DFT results

PrCu3Fe4O12 in Im-3, at 600 K
functional: r2SCAN+U
median mean free path (MFP) of heat-conducting phonons: 37 nm
median velocity of the phonons responsible for heat conduction: 3.8 km/s
thermal-conductivity-weighted median phonon lifetime: 10 ps

NbNiB3 in Cmcm
functional: r2SCAN
bulk modulus B: 281 GPa

AuCr(SO4)2 in C2/m
functional: r2SCAN + spin-orbit coupling
magnetocrystalline anisotropy coefficient: 0.045 MJ/m³
magnetocrystalline anisotropy (MCA): 0.048 meV per magnetic atom

Ba3Sr2Ag2 in C2/m
functional: r2SCAN
ρλ figure of merit along the worst transport axis: 66.4 ×10⁻¹⁶ Ω m²

FeIrAl2 in Fm-3m
functional: r2SCAN + spin-orbit coupling
Fe orbital moment for magnetization along [1 1 −1]: 0.024 Bohr magnetons
Al orbital moment for magnetization along [1 1 −1]: -0.004 Bohr magnetons
Fe orbital moment for magnetization along [1 −1 0]: 0.016 Bohr magnetons
Al orbital moment for magnetization along [1 −1 0]: 0.002 Bohr magnetons

Rh2PtZn4 in I4/mmm
functional: r2SCAN
principal component of the electric field gradient at the platinum site: 21.2 ×10²¹ V/m²
EFG asymmetry parameter η at the Pt site: 0.00

NdIr4B4 in P42/n
functional: r2SCAN
principal component of the electric field gradient at the iridium site: -11.6 ×10²¹ V/m²
EFG asymmetry parameter η at the Ir site: 0.84
absolute value of eQV_zz/h at the iridium nucleus: 228 MHz
frequency of the uppermost Ir NQR line: 127 MHz

BaInGeF in P4/nmm
functional: HSE06 + spin-orbit coupling
undoped Seebeck coefficient at room temperature: -3 μV K⁻¹